Computed values

According to LAK on r2SCAN geometries, an O atom (bonded to 2 In, 1 Ga and 1 Zn; 3.76 Å from the defect) at an O vacancy holding one H (charge +1; as H on metal; the missing O was bonded to 1 In, 1 Ga and 2 Zn; nearest metals Ga at 1.9 Å, Zn at 2.1 Å, Zn at 2.5 Å, In at 2.6 Å and Ga at 3.5 Å) in a-InGaZnO4 obtained at a quenching rate of 3 K ps⁻¹ (remark: such values missed their lab check; a learned potential made the glass) has a quadrupole coupling C_Q of ¹⁷O of -2.99 MHz.